{"compound": "Ni4IrPd3", "space_group": "I4/mmm, no. 139", "method": "r²SCAN", "states at the Fermi level per eV per atom of its element (Ni 3d)": 1.11, "states at the Fermi level per eV per atom of its element (Ir 5d)": 0.94, "states at the Fermi level per eV per atom of its element (Pd 4d)": 0.39}
{"compound": "La5Sb2As2", "space_group": "Cmce, no. 64", "method": "r2SCAN+rVV10", "states at the Fermi level per eV per atom of its element (La 5d)": 1.34, "states at the Fermi level per eV per atom of its element (La 4f)": 0.11, "states at the Fermi level per eV per atom of its element (Sb 5s)": 0.008, "states at the Fermi level per eV per atom of its element (Sb 5p)": 0.098, "states at the Fermi level per eV per atom of its element (As 4s)": 0.010, "states at the Fermi level per eV per atom of its element (As 4p)": 0.11}